At the r2SCAN meta-GGA level, Bi on the Nb site (12-fold site) in Nb5Te4 [I4/m, no. 87] (1 in 15) shows a density of states within about 0.4 eV of the Fermi level of 0.408 states/eV per atom.
According to HISS, a BaV2O6(010) slab [C2/m, no. 12] (3.7 Å film) has a computed band gap of 5.07 eV.
According to r2SCAN meta-GGA, a neutral Al monovacancy (site 1 of 2) in BaPtAl2 [R3m, no. 160] (32-atom cell, from the pure elements) (remark: doubtful) has a formation energy of 1.62 eV.
According to HSE06 hybrid DFT, an ordered SnS0.5SeTe0.5(110) slab [Imm2, no. 44] (16.3 Å film) has a computed band gap of 0.00 eV.
At the r2SCAN+rVV10+SOC level, a neutral Ge monovacancy in Y2Ge2Bi [P4/mbm, no. 127] (30-atom cell, from the pure elements) shows a formation energy of 0.66 eV.
According to PBEsol+SOC, Sc2Ir6B [Fm-3m, no. 225] has a density of states within about 0.4 eV of the Fermi level of 0.583 states/eV per atom.
According to r2SCAN meta-GGA, Mg substituting for Cu in YCuSnS3 [Ama2] (1 in 6) has a substitution energy of -0.34 eV.
At the DD-RSH-CAM level, a neutral H interstitial in Cs2PbCl2At2 [I4/mmm] (35-atom cell) (remark: doubtful: the k-points may have missed a band edge, or a crossing of bands) shows a computed widest gap near the Fermi level of 4.204 eV and a computed gap between filled and empty levels of 4.204 eV.
According to DFT (PBEsol), V substituting for Ga in delafossite CuGaO2 [R-3m] (14.3% V) has a net spin moment of the cell of 2 μB and a largest spin moment on one atom of 1.812 μB.
At the DFT (PBEsol) level, Pb substituting for Sb (7-fold site) in RbSb [P212121] (1 in 16) shows a net spin moment of the cell of 0.967 μB and a largest spin moment on one atom of 0.197 μB.
At the r2SCAN meta-GGA level, a KLiZnTe2(100) slab [C2/m, no. 12] (12.0 Å film) shows an ionization energy of 4.39 eV.
According to DFT (PBEsol), a neutral Al monovacancy (site 1 of 4) in ordered In0.375Ga0.125Al0.5As [Pm, no. 6] (32-atom cell) (remark: doubtful: the moment doesn't fit the electron count, so bands are partly filled on this k-mesh) has a net spin moment of the cell of 0.761 μB and a largest spin moment on one atom of 0.106 μB.
At the GW (G₀W₀@r2SCAN) level, Cd on the La site in monoclinic LaTaO4 (1 in 4) shows a computed widest gap near the Fermi level of 3.402 eV and a computed gap between filled and empty levels of 1.716 eV.
According to rVV10, a neutral S monovacancy (next to 1 Nb and 2 Zr) in Zr3NbS8 [R-3m, no. 166] (24-atom cell, from the pure elements) (remark: doubtful: the cell, or its vacuum, may be too small for this result) has a formation energy of 3.45 eV.
According to HSE06 hybrid DFT, a (111)-oriented slab of Cu3Sn (about 9 Å thick) (remark: doubtful: this k-mesh is coarse for a metal) has a work function of 4.71 eV.
According to WC, the (100) surface of Cd3Zn2SeTe4 [Imm2] (8.8 Å film) (remark: doubtful: it includes the strain energy of another functional's geometry) has a surface energy of 0.32 J/m2.
At the r2SCAN meta-GGA level, Ba4MnNi3As4N2 [P1, no. 1] (remark: doubtful) shows a computed band gap of 0.00 eV.
According to HSE06 hybrid DFT, As on the Co site (6-fold site) in Hf4Co7Ge6 [Im-3m, no. 229] (1 in 14) has a density of states within about 0.4 eV of the Fermi level of 0.217 states/eV per atom, a spin polarisation near the Fermi level of 8.49 %, a net spin moment of the cell of 20.32 μB and a largest spin moment on one atom of 1.724 μB.
According to optB88-vdW, Ga on the Sn site (site 2 of 2) in NbMoSn2S8 [Pmm2, no. 25] (1 in 4) (remark: doubtful: it includes the strain energy of another functional's geometry) has a substitution energy of 0.01 eV.
At the optB88-vdW level, ordered Hg0.2Zn0.2Cd0.6S0.2Te0.8 [P1, no. 1] (remark: doubtful: it includes the strain energy of another functional's geometry) shows an energy of mixing from HgZn4STe4 and HgCd4STe4 in the I-4 structure of -0.259 meV/atom.
According to HSE12s+SOC, AlBAs2 [R3m] has a computed widest gap near the Fermi level of 1.321 eV and a computed gap between filled and empty levels of 1.321 eV.
According to PET-MAD-S 1.6 (machine-learned potential), Hf4AuZnN2 [P-6m2] has a volume of 15.6 Å³/atom.
According to vdW-DF2, Heusler ErPd2In has a density of states within about 0.4 eV of the Fermi level of 1.464 states/eV per atom, a spin polarisation near the Fermi level of -66.09 % and a largest spin moment on one atom of 2.599 μB.
According to TASK, a (001)-oriented slab of MnGaSn (about 12 Å thick, with In for the outermost Sn) (remark: doubtful) has a work function of 4.22 eV.